Sn3SSe5, Bi substituting for Se (site 4 of 5) in a sheet, 1 in 15 by HSE06 (remark: doubtful) -> net μ_spin per cell 1 μ_B
Al1 Ga1 In1 N3 (P3m1), neutral Al vacancy (VAl) (site 1 of 2), supercell of 36 atoms by PBEsol (remark: doubtful: the moment doesn't fit the electron count, so bands are partly filled on this k-mesh) -> net μ_spin per cell 2.75 μ_B, maximum local spin moment 0.423 μ_B
S4 Ti1 Zr1 (Pmmn), Bi substituting for Ti (BiTi), on 1 of 4 sublattice sites by PBE (remark: doubtful) -> net μ_spin per cell 0.363 μ_B, maximum local spin moment 0.052 μ_B
C2 Hf1 Si1 (P1), B substituting for C (BC) (site 6 of 8), on 1 of 16 sublattice sites by optB88-vdW (remark: doubtful: the moment doesn't fit the electron count, so bands are partly filled on this k-mesh) -> net μ_spin per cell 0.874 μ_B, maximum local spin moment 0.187 μ_B